Calculated properties

Task: estimate the DD-r2SCAN result for Ca(Al) in alpha-Al₂O₃ in R3̄c, no. 167 (most stable geometry for each charge state) (remark: not checked against measurements).
Answer: (0/−) charge transition level above the VBM 1.93 eV, pressure coefficient of the (0/-1) transition level relative to the valence band maximum 0 meV/GPa and rate of change with pressure of EC − ET for the (0/-1) level 50 meV/GPa

Task: estimate the LAK on r2SCAN geometries result for an In atom (bonded to 6 O; to 5 O without the defect; 2.55 Å from the defect) at interstitial H (charge -1; as a hydroxyl; nearest metals Zn at 2.3 Å, Zn at 2.5 Å, In at 2.6 Å, In at 2.6 Å and Ga at 3.0 Å) in melt-quenched amorphous InGaZnO₄ (quench rate 3 K/ps) (remark: such values missed their lab check, which had only other elements; a learned potential made the glass; it may ionize in a larger cell; metals trap two of the electrons, and in HSE06 such forms are almost never as stable as charge +1).
Answer: C_Q(¹¹⁵In) -177 MHz

Q: What does r2SCAN+rVV10 give for 12.5% Ge-substituted polar orthorhombic ZrO₂ (Pca21) with layer-by-layer dopant filling of adjacent cation planes normal to a (fully relaxed (zero stress), Zr₂₈Ge₄O₆₄ supercell, single ferroelectric domain, Voigt axes 1 ∥ long lattice vector and 3 ∥ P counted from fluorite) (remark: not checked against measurements)?
A: The stiffness matrix element C44 is 87 GPa, the stiffness matrix element C55 is 72 GPa and the stiffness matrix element C66 is 110 GPa.

Q: What does rev-vdW-DF2//r2SCAN+rVV10 give for the reaction O-H* + Ru(C6H6)(chd) → O-Ru(C6H6)(chd·H)* (Ru(C6H6)(chd) = (benzene)(1,3-cyclohexadiene)ruthenium) at a full inhibitor layer of acetic acid (bound by AcOH + OH* → C2H3O2* + H2O; 3.4 per nm²) on amorphous SiO₂ with 4.1×10¹⁴ OH/cm² (lateral cell area: 1.45 nm²) (remark: not checked against measurements; a spectator ligand has slipped on or left its metal; one patch of a glass that a learned potential made; the slab has a lower form)?
A: The apparent barrier (transition state vs. separated reactants) is 1.99 eV, the activation energy Ea referenced to the adsorbed state is 2.65 eV, the inhibitor-induced shift in transition-state energy (inhibited minus uninhibited surface, each at its best site) is 2.22 eV and the reaction energy from the separated reactants to the adsorbed products is 0.77 eV.

Q: What does transition-state theory on optB88-vdW//r2SCAN+rVV10 give for tetrakis(dimethylamido)hafnium adsorbed on a full inhibitor layer of 3-hexyne (bound by hexyne → C6H9* + ½ H2; 2.8 per nm²), less one molecule per cell, on bare TiN(100) (1.78 nm² cell) (remark: not checked against measurements; its electronic state is in doubt; with estimated vibrations)?
A: The Arrhenius activation energy of molecular desorption at 250 °C is 1.12 eV, the lg(k_des/s⁻¹), molecular desorption, T = 150 °C is 5.7, the lg(k_des/s⁻¹), molecular desorption, T = 250 °C is 8.3 and the lg(k_des/s⁻¹), molecular desorption, T = 350 °C is 10.0.

Q: What does r2SCAN+rVV10 give for a C atom (in C2H6N; bonded to 3 H and N; one of 2 alike) of the adsorbed product of the step SiMe3* → SiMe2* + Me* (earlier: SiMe3(NMe2) dissociates at its bond to NMe2) on bare Mo(110) (coverage 0.89 per nm²) (remark: the product may have lower forms)?
A: The r(C-H) is 1.10 Å, the r(C-N) is 1.47 Å and the perpendicular height above the outermost heavy atom of the adsorbate-free substrate is 2.7 Å.

Q: What does HSE06 ΔSCF on r2SCAN+rVV10 geometries give for a C atom (bonded to 3 H and In, and to Hf of the surface) of intact adsorbed InMe3 on OH-terminated m-HfO₂(1̄11) (terminal OH: 2.3 nm⁻², bridging OH: 2.3 nm⁻²) (areal coverage of 0.76 per square nanometer) (remark: not checked against measurements)?
A: The ΔEB(C 1s) relative to gas-phase TMIn (C bound to 3 H and In) is -0.87 eV.

Task: estimate the transition-state theory on optB88-vdW//r2SCAN+rVV10 result for the reaction [C4H10O3Si]H* + RuO4 → [C4H10O3Si]ORuO2(OH)* at a full inhibitor layer of butyltrihydroxysilane (bound by Si(nBu)(OH)3 + NH2* → SiC4H11O3* + NH3; 3.4 per nm²) on amorphous Si₃N₄ with 4.3 NH₂ and 4.3 NH per 100 Å² of surface (1.16 nm² periodic slab, gas held at 10 Pa) (remark: not checked against measurements; its edge-sharing tetrahedra may be unusually reactive; one patch of a glass that a learned potential made; the slab has a lower form; with estimated vibrations).
Answer: log₁₀ of the net reaction rate per surface site (s⁻¹) at 150 °C, side reactions ignored -3.7, log₁₀ of the net reaction rate per surface site (s⁻¹) at 250 °C, side reactions ignored -2.9 and log₁₀ of the net reaction rate per surface site (s⁻¹) at 350 °C, side reactions ignored -3.2

Q: What does B3LYP-D4/C-PCM give for the third transition state in the aqueous cleavage of the Si-N bond of Si(OH)2-NH in the ring Si(OH)2NH(SiH2NH)2 (a cluster model of silicon nitride) by acid hydrolysis with H3O⁺ (3 further explicit waters, etchant at 1 mol/L, associative path; at this point: Si-N breaks)?
A: The Si–N distance to the leaving group is 2.326 Å and the magnitude of the unstable-mode frequency is 109 1/cm.

Task: estimate the PBEsol on HSE06 geometries result for the (Ge(Si)–Coᵢ) defect complex in Si-I (charge +1, spin 1, about C2v symmetry, nucleus: Si with 3 Si at 2.35 to 2.39 Å, 1 Ge at 2.43 Å and 1 Co at 2.44 Å, 2.44 Å from the atom with the most spin, mean of 2 alike).
Answer: atomic spin population (Voronoi partitioning) 0.050 electrons

Task: estimate the r2SCAN-D4/SMD//B3LYP-D4 result for Si–N bond cleavage by F⁻ in the silicon nitride cluster model Si(NH₂)₃-NHSiH₃ in aqueous solution (1 M etchant, 3 more waters treated explicitly, associative channel) (remark: this method missed its lab check; ωB97M-V's Si-N barriers are far below those from measured etch rates).
Answer: overall free-energy barrier ΔG‡ (25 °C, largest climb from the reactants or any earlier minimum) 77.5 kJ/mol and log10 of the Eyring rate constant per bond (s⁻¹) at 25 °C and 1 M etchant -0.8

Q: What does ωB97M-V/SMD//B3LYP-D4 give for the acid hydrolysis of the Si–C bond in Si(OH)₃-CH₂SiH₃ (a cluster model of SiC or SiCO) by H₃O⁺ in aqueous solution (6 extra explicit H2O, [etchant] = 1 M, direct route, no adduct) (remark: this method missed its lab check; the change with temperature is unreliable; probably too high, as the hydronium must stay beside the bond)?
A: The overall free-energy barrier ΔG‡ (80 °C, largest climb from the reactants or any earlier minimum) is 167.8 kJ/mol, the log10 of the Eyring rate constant per bond (s⁻¹) at 80 °C and 1 M etchant is -11.9, the overall free-energy barrier ΔG‡ (160 °C, largest climb from the reactants or any earlier minimum) is 183.1 kJ/mol and the log10 of the Eyring rate constant per bond (s⁻¹) at 160 °C and 1 M etchant is -9.1.

Task: estimate the PBEsol ΔSCF on HSE06 geometries result for a Si atom (bonded to 2 O at 1.63 to 1.64 Å and 2 N at 1.71 to 1.75 Å; 3.9 Å from the defect's centre; 1.9 Å into the amorphous Si4O5N2 from the interface) at interstitial H (charge -1; 1.9 Å into the Si from the interface) in a stack of Si4O5N2 on Si(001) (remark: atoms' shifts narrowly missed their lab check; one small model of the interface; the frozen core made Si's shifts 12% too large in test molecules).
Answer: EB(Si 2p, with defect) − EB(Si 2p, same atom without defect) -0.69 eV, initial-state contribution to the Si 2p core-level shift relative to the same atom without the defect -0.70 eV and final-state contribution to the Si 2p core-level shift relative to the same atom without the defect 0.01 eV

Q: What does scalar-relativistic CCSD(T) give for an isolated neutral Fe–Hf atom pair (lowest-lying state found, classical elastic scattering, repulsive part of the interaction, vs. relative kinetic energy) (remark: not checked against measurements; less sure, as one determinant describes the pair poorly)?
A: The transport cross section at 100 eV is 3.77 Å² and the transport cross section at 300 eV is 2.53 Å².

Task: estimate the r2SCAN-D4//ωB97X-D3(BJ) result for gaseous PH(SiH3) (name: hydrido(silyl)phosphorus) (remark: not checked against measurements).
Answer: vertical ionization potential 9.58 eV, adiabatic IE with rearrangement upon ionization 7.81 eV, vertical electron affinity (VEA) 1.59 eV, adiabatic electron affinity (EA_a) 1.77 eV and VDE (anion) 1.89 eV

Q: What does DFT-PBEsol give for anatase TiO2 with 1 Pb for Ti and 1 O vacancy in 12 formula units (lowest arrangement found, stress-free, space group P1, the ideal anatase cell's axes a ≤ b, single domain at 0 K and fixed strain) (remark: the same calculation in r2SCAN+rVV10 missed its lab check; the anatase cell is partly reconstructed)?
A: The orientationally averaged static dielectric constant is 38.0, the εa(0) is 38.7, the static εr along b is 47.2 and the static dielectric tensor component εcc is 28.1.

Task: estimate the LDA on r2SCAN+rVV10 geometries result for an isolated slab with 8 metal-atom layers built from bulk ferroelectric Pca21 Hf₀.₅Zr₀.₅O₂ in the (011) orientation (polar axis c, Hf and Zr in alternate planes, at -1.5% biaxial strain, with 1 × (OH⁻ added on the positive face and H⁺ added on the negative face) per 36 Å² cell) (remark: not checked against measurements; sensitive to the arrangement of H).
Answer: vacuum level of the positively polarized surface relative to the negatively polarized surface 0.75 eV

Task: estimate the rev-vdW-DF2//r2SCAN+rVV10 result for the reaction Ru(dmbd)(CO)3 → C9H9O3Ru* + H* (by C-H scission; Ru(dmbd)(CO)3 = tricarbonyl(2,3-dimethylbutadiene)ruthenium) at a full inhibitor layer of butanal (bound by butanal → C4H7O* + ½ H2; 3.8 per nm²) on bare Ru(0001) surface (lateral cell area: 1.57 nm²) (remark: not checked against measurements; an unconfirmed saddle; the inhibitors move aside, over an unknown barrier).
Answer: apparent barrier (transition state vs. separated reactants) 1.13 eV, activation energy Ea referenced to the adsorbed state 1.63 eV and inhibitor-induced shift in transition-state energy (inhibited minus uninhibited surface, each at its best site) 4.31 eV

Task: estimate the ωB97M-V//ωB97X-D3(BJ) result for the capture of a free electron by vapor-phase SnCl₃(NiPr₂) with dissociation to SnCl₃⁻ + NiPr₂ (remark: not checked against measurements).
Answer: thermochemical threshold Eth(0 K) -1.54 eV

Q: What does r2SCAN+rVV10 give for a single Ir adatom on 1.5% biaxially tensile-strained Cu(100)?
A: The shortest adatom–Cu bond length at the global-minimum site is 2.39 Å, the Δz from the clean surface's topmost atom, at the most stable binding site is 1.46 Å, the Bader charge at the most stable site is -0.52 e and the abs(ms) of the adatom from Hirshfeld partitioning, lowest-energy adsorption site is 0.50 μB.

Q: What does rev-vdW-DF2 give for W(110) with adsorbed AlHF₂?
A: The minimum adsorbate–surface Al–W distance is 2.68 Å, the minimum adsorbate–surface F–W distance is 2.24 Å, the minimum adsorbate–surface H–W distance is 1.84 Å, the longest intra-adsorbate Al-F bond length is 1.78 Å and the d_Al–H of the adsorbed species is 1.83 Å.

Task: estimate the HSE06 on r2SCAN geometries result for one Ru atom inserted into an a-C:H network containing 36% hydrogen (in charge state +1, EF = (E_VBM + E_CBM)/2, averaged over the most favourable site per cell) (remark: not checked against measurements; the glass is a bond-switching model).
Answer: E_sol vs. isolated Ru atom -2.34 eV

Q: What does rev-vdW-DF2 give for CCCC(CF2)O adsorbed on Al-terminated θ-CuAl2(001) (remark: this method missed its lab check)?
A: The ΔEf [CH₄(g)/H₂O(g)/HF(g)/H₂(g) reference] is 8.14 eV.

Task: estimate the PBE0-D3(BJ)//ωB97X-D3(BJ) result for dissociative electron ionisation of isolated CF₃CH₂OCF₂CHF₂ (products: CHF₂CF₂O, rearranged CF₃CH₂⁺, 2 e⁻) (parent molecule: 1,1,2,2-tetrafluoroethyl 2,2,2-trifluoroethyl ether).
Answer: thermochemical threshold Eth(0 K) 12.65 eV

Task: estimate the DFT-PBEsol result for layered hexagonal (held flat) Al0.67Sc0.33N with Ca on 2.08% of the cation sites and O on 2.08% of the anion sites (stress-free, one quasi-random Al31Sc16CaN47O cell) (remark: not checked against measurements).
Answer: a-axis length 3.446 Å and lattice parameter c 4.285 Å

Q: What does transition-state theory on optB88-vdW//r2SCAN+rVV10 give for the reaction O-H* + MoCl5 → O-MoCl4* + HCl at a full inhibitor layer of 3-hexyne (bound by hexyne + H* → C6H11*; 2.7 per nm²) on a-MoO₃ with 4.1 OH/nm² (Mo native oxide model) (1.46 nm² periodic slab, gas held at 10 Pa) (remark: not checked against measurements; a higher saddle may lie on the way; from a constrained structure, not a true saddle; one patch of a glass that a learned potential made; the products lie above the transition state; the separated products may be too high; with estimated vibrations)?
A: The log₁₀ of the net reaction rate per surface site (s⁻¹) at 250 °C, side reactions ignored is 0.6, the log₁₀ of the net reaction rate per surface site (s⁻¹) at 400 °C, side reactions ignored is 0.4 and the log₁₀ of the net reaction rate per surface site (s⁻¹) at 550 °C, side reactions ignored is 0.3.

Task: estimate the CCSD(T)//PBE0-D3(BJ) result for the gas-phase reaction Sc(N(CH3)2)3 → ScH(N(CH3)2)2 + CH3NCH2 (remark: not checked against measurements).
Answer: ΔrH(298 K) 197.1 kJ/mol

Task: estimate the rev-vdW-DF2 result for BCl₃ adsorbed at the bare (001) face of β-Mo₂N (associative (non-dissociative) adsorption at 0.69 nm⁻²) (remark: the same calculation in r2SCAN+rVV10 missed its lab check; the surface is metastable, as it has a lower form; at best metastable, as a reacted form is lower in r2SCAN+rVV10).
Answer: ΔE_ads (negative means binding) -2.29 eV

Q: What does DD-r2SCAN give for the (V(Ga)–Hᵢ) defect complex in wurtzite GaN (most stable geometry for each charge state) (remark: the spin is unsure; not checked against measurements)?
A: The (0/−) charge transition level above the VBM is 1.60 eV, the pressure coefficient of the (0/-1) transition level relative to the valence band maximum is -5 meV/GPa and the rate of change with pressure of EC − ET for the (0/-1) level is 43 meV/GPa.

Task: estimate the PBE0-D3(BJ)/SMD//B3LYP-D4 result for the aqueous cleavage of the Si-O bond of Si((CH2)3NH2)(OH)2-OSiH3 (a cluster model of a low-k film or a silane's monolayer) by water (associative reaction in pure water with 3 more waters included explicitly, alternative to the lowest route found) (remark: this method missed its lab check).
Answer: overall free-energy barrier ΔG‡ (25 °C, largest climb from the reactants or any earlier minimum) 70.2 kJ/mol

Task: estimate the harmonic transition-state theory on RPBE//rev-vdW-DF2 result for the reaction Co(cyclo[CCHCHCHCH])* → Co* + cyclo[CCHCHCHCH]* on Co/Si-terminated CoSi(100) precovered with 15.4 Si per nm² (simulation cell of 1.17 nm² in the surface plane) (remark: the surface itself rearranges; the barrier may be too high, as the path starts above the reactants' lowest state; the saddle has no imaginary mode on a rigid slab).
Answer: log10 of the forward rate constant in s⁻¹ at 200 °C -8.1, log10 of the forward rate constant in s⁻¹ at 300 °C -4.5 and log10 of the forward rate constant in s⁻¹ at 400 °C -2.0

Q: What does ωB97X-D3(BJ) give for gaseous iPrCpH⁺ (doublet, cation of: 1-isopropylcyclopentadiene)?
A: The minimum Hirshfeld spin population on a single CH₃ group is 0.01, the maximum Hirshfeld spin population on a single CH₃ group is 0.04, the minimum Hirshfeld spin population on a single CH group is 0.03, the maximum Hirshfeld spin population on a single CH group is 0.39, the Hirshfeld Nα − Nβ for the C atom bearing no H is 0.28 and the Hirshfeld Nα − Nβ for the CH₂ group is 0.04.